Formula, Space group, System, Functional, Remark, Result
beta-Si3N4, P6_3/m, Hf_Si–Hf_Si, DFT (r2SCAN), some electrons of Hf_Si–Hf_Si(-3) may be the host's own, trap level Et − Ev (2−/3−) 4.94 eV
UNi2Ge2, I4/mmm, "(101) face, outermost layer U, subsurface Ni", DFT (r2SCAN), -, workfunction 2.47 eV